ωB97M-V//ωB97X-D3(BJ) run on gas-phase dissociation Mn(MeCp)(CO)3⁻ → Mn(CO)3 + MeCp⁻ (remark: not checked against measurements; the double hybrid and the other functionals disagree; a structure keeps a stray imaginary mode; the ion is at best metastable; a dipole-bound anion wouldn't show in this basis) finished: dissociation energy D_0 = 2.88 eV
HSE06 on r²SCAN+rVV10 geometries run on polar orthorhombic Hf0.5Zr0.5O2 (space group 29) with cation-site Ga at 6.25% and compensating O vacancies on 1.56% of the O sublattice, (001) film, in-plane biaxial strain -2%, a single quasi-random Hf15Zr15Ga2O63 configuration, best (lowest) unconstrained path found for reversing P in 32 f.u. (remark: not checked against measurements; the path passes a structure below both polar states) finished: ferroelectric switching energy barrier = 36.1 meV per formula unit
ωB97X-D3(BJ) run on gaseous Co(CO)⁻, triplet, anion of: carbonylcobalt finished: harmonic vibrational wavenumber (mode 1 of 4, in increasing order) = 303 cm⁻¹, harmonic vibrational wavenumber (mode 2 of 4, in increasing order) = 306 cm⁻¹, harmonic vibrational wavenumber (mode 3 of 4, in increasing order) = 541 cm⁻¹, harmonic vibrational wavenumber (mode 4 of 4, in increasing order) = 1895 cm⁻¹
DFT-r2SCAN run on amorphous oxide with a metal composition of In:Ga:Zn = 2:1:1, O atom (bonded to 1 In and 2 Ga; 3.88 Å from the defect) at interstitial H (charge -1; as H on metal; nearest metals In at 1.8 Å, In at 1.9 Å, Ga at 2.8 Å, In at 3.4 Å and Ga at 3.5 Å) (remark: such values missed their lab check; a learned potential made the glass; usually not the lowest form at this charge) finished: oxygen-17 quadrupolar coupling C_Q = 4.43 MHz, asymmetry parameter η of the electric field gradient tensor = 0.43
r²SCAN ΔSCF on r²SCAN+rVV10 geometries run on (2×2) phase of fcc-site O on Ir(111) at 1/4 ML coverage, F atom (bonded to C; one of 3 alike) of intact adsorbed CF3COOH, coverage = 0.98/nm2 (remark: not checked against measurements; at best metastable, as a reacted form is lower; a bond of the surface opens) finished: chemical shift of the fluorine 1s binding energy relative to fluorine bonded to carbon in CF3COOH vapour, corrected by adding the work function of the adsorbate-free surface = -1.85 eV, F 1s BE shift, initial-state part (adsorbate-free surface WF added, reference: F bonded to C in gas-phase CF3COOH) = -0.29 eV, F 1s core-level shift minus its initial-state part, both relative to F bonded to C in gas-phase CF3COOH and with the adsorbate-free surface work function added = -1.56 eV
CCSD(T)//PBE0-D3(BJ) run on gas-phase reaction InFCl2 → InFCl + Cl (remark: not checked against measurements) finished: bond dissociation enthalpy at 298 K = 351.4 kJ/mol
harmonic transition-state theory on r²SCAN+rVV10//rev-vdW-DF2 run on the reaction HCO* → CH* + O* on Co(0001) (remark: the same calculation in rev-vdW-DF2 missed its lab check on barriers) finished: log10 of the forward rate constant in s⁻¹ at 200 °C = 5.2, log10 of the forward rate constant in s⁻¹ at 300 °C = 6.5, log10 of the forward rate constant in s⁻¹ at 400 °C = 7.5, 300 °C reverse rate constant per site at unit coverages, log10(k/s⁻¹) = 1.3
ωB97X-D3(BJ) run on gas-phase reaction MoOF4 + B(OH)(OSiH3)2 → Mo(OB(OSiH3)2)(OH)F4, second reactant: a molecular model of boron's hydroxyl; surface modeled: silica finished: Hirshfeld partial charge on the Mo atom of the first reactant = 1.13 e, r(H-O) for the reacting bond of reactant 2 = 0.96 Å, BO_Mayer(H–O) of the reacting bond in reactant 2 = 0.91